the strontium indium gold nitride Sr4In3AuN4 (I4mm, no. 107) ((001) biaxial strain, ε = -1.5%) was studied in DFT-r2SCAN, where its volume equals 19.7 Å³/atom. Within DFT-PBEsol, the hafnium iron boride HfFe2B2 (I4/mmm, no. 139) is found to have a density of states within about 0.4 eV of the Fermi energy of 0.627 states/eV per atom, a largest local spin magnetic moment μ_spin of 1.397 Bohr magnetons, a magnetocrystalline anisotropy K per atom (K > 0 for an easy axis) of 0.081 meV atom⁻¹, a magnetocrystalline anisotropy energy density (positive for an easy axis) of 1.291 MJ/m³ and a μ_orb of the most magnetic element of 0.034 Bohr magnetons. Within r2SCAN+SOC, Hf2Zr2C3O (R-3m, no. 166) (under 15 GPa pressure) is found to have a volume of 11.9 Å³/atom. Ta3W2Nb3 (Imm2) (on the lattice of Ta3W2Mo3) was studied in DFT-r2SCAN, where its density of states within about 0.2 eV of the Fermi energy equals 0.955 states/eV per atom. In6S2OSe6 (Imm2, no. 44) was studied in GW (G0W0@r2SCAN), where its calculated lowest direct bandgap equals 2.226 eV. DyAgCu4 intermetallic (F-43m, no. 216) (ε_biax = +2% in the (111) plane, all other strains zero) was studied in DFT-PBEsol (remark: doubtful: the reference from which the result counts may be unsound), where its strain-induced change in total energy equals -11.25 meV atom⁻¹. Within DFT-PBEsol, LaCdGa2Al4 intermetallic (P4/mmm, no. 123) is found to have a formation energy of -0.21 eV/atom. InAl3N3Sb (Cm) was studied in r2SCAN+SOC (remark: doubtful: it includes the strain energy of another functional's geometry), where its formation energy equals -0.74 eV/atom. VRh (P4/mmm) was studied in DFT-PBEsol, where its θD from the mean sound velocity equals 471.9 K. Ca2GeO4 (Ama2, no. 40) was studied in DFT-r2SCAN, where its reciprocal of the direction-averaged inverse hole effective mass equals 1.206 m_0. Within rVV10, C2H6IAs (Pbca, no. 61) is found to have an electron effective mass of 1.04 m_0. Within rev-vdW-DF2, GaBNP (C2/m, no. 12) is found to have a shear modulus (VRH average) of 44.41 GPa, an E_Hill of 110.5 GPa and a Poisson's ratio (Voigt–Reuss–Hill average) of 0.244.